Calculated properties

C6Cr3Ti2W in C2/m, uniaxial strain ∥ [010]: -1.5% | DFT (PBEsol) | electronic DOS in a window of about ±0.4 eV centered on the Fermi energy: 0.636 states/eV per atom | spin polarization P close to the Fermi level: 26.55 % | largest on-site spin moment: 0.943 Bohr magnetons | energy difference ΔE with respect to the unstrained lattice: 3.056 meV atom⁻¹ | stress along the uniaxial loading direction (positive for tension): -7.091 GPa
AsU in Pm-3m | DFT (PBEsol) | volumetric mass density: 12.68 g/cc | average nearest-neighbor distance ⟨dNN⟩: 2.986 Å | lattice parameter along the a axis: 3.448 Å | ⟨d⟩ from the As site to its 8 NNs: 2.986 Å [expt.: AsU (face-centred cubic, Fm-3m): density = 10.77 g/cm³]
AlFe2Ti in P4/mmm, (100) plane strained biaxially by -0.75% | PBEsol+DMFT | largest screened d-shell local moment in the paramagnetic phase: 0.353 Bohr magnetons | maximum equal-time d-shell moment: 1.686 Bohr magnetons | quasiparticle mass renormalization: 1.443
LaIr3Ni2 in P6/mmm | HSE06 hybrid DFT (remark: doubtful: it includes the strain energy of another functional's geometry) | formation energy per atom: -0.43 eV/atom